Calculated properties

crystal	symmetry	system	method	remark	result
loss of one H atom from adsorbed C<sub>2</sub>H<sub>6</sub> to the Al/Co-terminated CoAl(110) surface, leaving C<sub>2</sub>H<sub>5</sub>* and H*	-	-	harmonic transition-state theory on RPBE//rev-vdW-DF2	-	log10 of the backward rate constant in s⁻¹ (300 °C, per site at unit coverages) 7.0; log10 of the reaction probability per collision from the gas (300 °C) -10.5
cleavage of the PtF<sub>3</sub>–F bond in gas-phase PtF<sub>4</sub>	-	-	B2GP-PLYP-D3(BJ)//ωB97X-D3(BJ)	not checked against measurements	bond dissociation energy at 0 K 2.98 eV
amorphous In-Ga-Zn oxide (In:Ga:Zn = 2:1:1)	-	In atom (bonded to 4 O and 1 H; to 5 O without the defect; 2.21 Å from the defect) at an O vacancy holding one H (charge +1; as H on metal; the missing O was bonded to 1 In, 1 Ga and 1 Zn; nearest metals Ga at 1.8 Å, In at 2.3 Å, Zn at 2.6 Å, Ga at 3.3 Å and Zn at 3.5 Å)	r2SCAN meta-GGA	not checked against measurements; a learned potential made the glass; without the cell's charged background, about 0.2 eV higher per unit of positive charge; with the core hole its sign may differ	initial-state In 1s binding-energy shift (relative to its element's mean in the defect-free film) 0.39 eV; initial-state In 1s binding-energy shift (relative to the same atom without the defect) 0.61 eV
Al(111)/Pca2_1-HfO<sub>2</sub>(111)/Al(111) junction in short circuit	-	MFM stack with abrupt interfaces, single-domain FE of 6 cation layers, FCC aluminum strained to the FE lattice, P counted from nonpolar cubic fluorite	HSE06 band edges on the r2SCAN+rVV10 line-up	this method missed its lab check	electron barrier (interface that the polarization points away from) 1.72 eV; electron barrier (interface that the polarization points toward) 1.88 eV; hole barrier (interface that the polarization points away from) 4.41 eV; hole barrier (interface that the polarization points toward) 4.24 eV
amorphous In-Ga-Zn-O (In:Ga:Zn = 4:1:1)	-	O atom (bonded to 4 In; 3.42 Å from the defect) at an O vacancy holding one H (charge -1; as H on metal; the missing O was bonded to 2 In and 1 Ga; nearest metals In at 1.7 Å, In at 1.8 Å, In at 2.1 Å, In at 3.0 Å and In at 3.6 Å)	HSE06 on r2SCAN geometries	such values missed their lab check; a learned potential made the glass; it may ionize in a larger cell; metals trap two of the electrons, and in HSE06 such forms are almost never as stable as charge +1; the sign means little, as η is near 1	quadrupole coupling C_Q of ¹⁷O 3.11 MHz
rutile tin dioxide	-	sodium-on-tin substitution, direction-averaged, q = -3, n<sub>def</sub> = 1e20 cm⁻³, carrier-phonon scattering not included	HSE06 (partly with r2SCAN force constants) + T-matrix and Boltzmann transport	the same calculation in r2SCAN missed its lab check on dopants that give free carriers; the defect's scattering is probably a little low; the change in the bonds probably reaches beyond the atoms calculated	lattice thermal conductivity at 300 K (free paths limited by boundaries to 20 nm) 9.62 W/(m K); lattice thermal conductivity at 300 K (free paths limited by boundaries to 100 nm) 16.7 W/(m K); lattice thermal conductivity at 300 K (free paths limited by boundaries to 1000 nm) 25.7 W/(m K)
lutetium-doped wurtzite AlN (33.3% of cation sites)	-	(0001) epitaxial film, -1% biaxial strain, alloy modeled by one Al<sub>32</sub>Lu<sub>16</sub>N<sub>48</sub> SQS	r2SCAN+rVV10	this method missed its lab check	optical permittivity perpendicular to c 5.02; optical permittivity along c 5.18
α-quartz silica	#154	gallium–boron complex (Ga<sub>Si</sub>–B<sub>Si</sub>), charge -1, spin 1/2, about C1 symmetry, nucleus: O with 1 B at 1.44 Å and 1 Si at 1.60 Å, 2.31 Å from the atom with the most spin	r2SCAN on HSE06 geometries	-	quadrupole coupling eQVzz/h of ¹⁷O -5.57 MHz; net spin on the atom (in its Voronoi cell) 0.083 electrons
the reaction cyclo[CCHCHCHCHCH]* → CHCHCHCHCHC* on Al-terminated γ-TiAl(110)	-	-	harmonic transition-state theory on rev-vdW-DF2	this method missed its lab check on barriers	log10 of the forward rate constant in s⁻¹ (200 °C) 7.2; log10 of the forward rate constant in s⁻¹ (300 °C) 8.0; log10 of the forward rate constant in s⁻¹ (400 °C) 8.5; log10 of the backward rate constant in s⁻¹ (300 °C) 4.1
rhombohedral antimony telluride	-	tantalum at an interstitial site	r2SCAN+rVV10 with HSE06 band edges	an unsure finite-size correction; a lower state may be missing; a charge may not be stable; such peaks were too low in GaN; this method missed its lab check on levels	emission peak if radiative (electron capture at charge +3) 0.19 eV
wurtzite CoO(0001) with 5.7 bridging OH per nm² (a model of cobalt's native oxide)	-	reaction [C2H3O2]* + MoO2Cl2 → Cl* + [C2H3O2]MoO2Cl* at a full inhibitor layer of acetic acid (bound by AcOH + OH* → C2H3O2* + H2O; 5.7 per nm²), 1.40 nm² cell	HSE06-D3(BJ)//r2SCAN+rVV10	not checked against measurements; in the adsorbed product the ligand only bridges to the surface	reaction energy (from the separated reactants to the adsorbed products) -0.92 eV
IGZO	#10	osmium-on-gallium substitution, ordered cations, spin moment of 1 μB in the +2 charge state and 0 μB in the +1 charge state	HSE06 hybrid DFT	the spin is unsure; from an extrapolated curve; such barriers missed their lab check, and real ones can be far lower	classical capture barrier from the configuration-coordinate curves (hole capture at charge +1) 0.33 eV